Computed values

Calculations on cubic Pt (111) on top of orthorhombic FeP2 (010), lattice match 3 with r2SCAN+rVV10 yield a shortest distance across the interface of 2.38 Å and an interfacial dipole of 0.549 eV.

Calculations on hexagonal NiSb (10-11) on top of tetragonal AgLaOS (001), lattice match 3 with r2SCAN+rVV10 yield a shortest distance across the interface of 2.24 Å and an interfacial dipole of 0.539 eV.